DFT results

| formula | space group | functional | magnetic moment per atom [μB/atom] |
|---|---|---|---|
| Ti8BaNa6O20 | R-3, #148 | r²SCAN+U | 0.00 |